{"formula": "w-Al0.67Sc0.33N(0001) capacitor (Pt(111) electrodes, shorted, V = 0)", "case": "8 cation planes thick, ordered alloy with zigzag chains of the rarer cation, fcc Pt strained to fit the film, abrupt single-domain model, with 1 N removed and 1 O added for each outermost cation at its top interface, polarized away from the top interface", "xc": "r²SCAN+rVV10", "remark": "not checked against measurements", "out-of-plane zero-field polarization of the structure at the film center, relative to the layered hexagonal phase [μC/cm2]": 109.2, "electric displacement field at the center of the film [μC/cm2]": 110.4, "mid-film ε_⊥ (vs. bulk clamped to the film's in-plane lattice) [%]": 0.2, "bulk ⟨Δz⟩ (mean out-of-plane polar cation–anion offset) [Å]": 0.50}
{"formula": "a shorted capacitor of polar (Pca21) Hf0.5Zr0.5O2 (111) between Rh(111) electrodes", "case": "6 cation planes thick, ordered alloy, fcc Rh strained to fit the film, abrupt single-domain model, polarization counted from cubic fluorite, with 1/2 O removed for each outermost cation at its top interface, polarized away from the top interface", "xc": "r²SCAN+rVV10", "remark": "not checked against measurements", "P_⊥ (E = 0, mid-film structure, vs. cubic fluorite) [μC/cm2]": 35.5, "electric displacement field at the center of the film [μC/cm2]": 36.7, "mid-film ε_⊥ (vs. bulk clamped to the film's in-plane lattice) [%]": -0.1, "bulk ⟨Δz⟩ (mean out-of-plane polar cation–anion offset) [Å]": 0.17}
{"formula": "(111)-oriented polar orthorhombic Hf0.5Zr0.5O2 (space group Pca2_1) between short-circuited (0001)-oriented ruthenium electrodes", "case": "6 cation planes thick, ordered alloy, hcp Ru strained to fit the film, abrupt single-domain model, polarization counted from cubic fluorite, with In in place of all the outermost cations and 1/2 O removed for each outermost cation at its top interface, polarized toward the top interface", "xc": "r²SCAN+rVV10", "remark": "not checked against measurements", "P_⊥ (E = 0, mid-film structure, vs. cubic fluorite) [μC/cm2]": 43.4, "electric displacement field at the center of the film [μC/cm2]": 46.6, "mid-film ε_⊥ (vs. bulk clamped to the film's in-plane lattice) [%]": -0.1, "bulk ⟨Δz⟩ (mean out-of-plane polar cation–anion offset) [Å]": 0.17}
{"formula": "a shorted capacitor of tetragonal (P4mm) PbTiO3 (001) between VN(001) electrodes", "case": "16 cation planes thick, ending in TiO2 below and PbO above, rock-salt VN strained to fit the film, abrupt single-domain model, polarized away from the top interface", "xc": "r²SCAN+rVV10", "remark": "not checked against measurements; the electrode is strained by up to 5.3%; carriers spilled into the film in r2SCAN+rVV10, so barriers and fields reflect a pinned band edge, not the interface", "thickness-direction zero-field polarization of the structure midway through the film [μC/cm2]": 89.6}
{"formula": "shorted KNbO3-based FeCAP (P4mm phase, (001) orientation) with Rh(001) electrodes", "case": "16 cation layers, NbO2-terminated bottom and KO-terminated top, fcc Rh strained to match the film, abrupt interfaces, single domain, polarization up after spontaneous reversal from down", "xc": "r²SCAN+rVV10", "remark": "not checked against measurements; a band edge is near the Fermi level in r2SCAN+rVV10, so carriers may spill into the film", "thickness-direction zero-field polarization of the structure midway through the film [μC/cm2]": 35.8, "electric displacement field at the center of the film [μC/cm2]": 35.7}
{"formula": "shorted capacitor of wurtzite Al0.67Sc0.33N (0001) on Pt(111) and under Hf-ended HfN(111)", "case": "8 cation planes thick, ordered alloy with zigzag chains of the rarer cation, fcc Pt and rock-salt HfN strained to fit the film, abrupt single-domain model, polarized away from the top interface", "xc": "r²SCAN+rVV10", "remark": "not checked against measurements", "out-of-plane zero-field polarization of the structure at the film center, relative to the layered hexagonal phase [μC/cm2]": 112.9, "electric displacement field at the center of the film [μC/cm2]": 116.8, "mid-film ε_⊥ (vs. bulk clamped to the film's in-plane lattice) [%]": 0.7, "bulk ⟨Δz⟩ (mean out-of-plane polar cation–anion offset) [Å]": 0.50}